When Cr2Ti2O7 [P21/c, monoclinic] is calculated with r2SCAN+U, the magnetic moment is 0.0 μB/atom.